## iridium ditelluride (IrTe2) [C2/m, no. 12], (100) facet, 10.0 Å film
DFT (PBEsol) results
surface energy: 0.71 J/m2

## silicon-II, neutral Si self-interstitial, 32-atom cell, from the pure elements
DFT (PBEsol) results
formation energy: 1.71 eV

## PbGeSi6C6Sn2 [Pm, no. 6]
rVV10 results
calculated band gap: 0.00 eV

## Na [P63/mmc], (0001) surface, 12.4 Å film
r2SCAN+D3(BJ) results
density of states within about 0.2 eV of the Fermi level: 0.478 states/eV per atom

## SnGeSi4N8 [Pm], C substituting for N (site 3 of 8), 1 in 16
SevenNet-l3i5 (machine-learned potential) results
substitution energy: 3.11 eV

## InAg [P-6m2, no. 187]
vdW-DF-cx results
density of states within about 0.2 eV of the Fermi level: 0.278 states/eV per atom
mean Fermi velocity: 11.53 10⁵ m/s

## HgPbS2 [P4/mmm]
DFT (PBEsol) results
density of states within about 0.4 eV of the Fermi level: 0.228 states/eV per atom

## MgPbTi2O6 [I4mm]
MACE-MPA-0 (machine-learned potential) results
volume: 14.0 Å³/atom

## SiGeS2Se2 [P21/m]
PBE+D3(BJ) results
volume: 20.2 Å³/atom

## PtTiSe3Te, Te-site As in a sheet, 12.5% As
DFT (PBE) results
density of states within about 0.4 eV of the Fermi level: 0.244 states/eV per atom

## TaScC2(11-20) slab [R-3m, no. 166], 6.3 Å film
r2SCAN+SOC results
remark: doubtful: it includes the strain energy of another functional's geometry
surface energy: 3.20 J/m2

## alpha-lithium aluminum oxide(11-20) slab, 5.7 Å film
HSE06@PBE results
ionization potential: 7.33 eV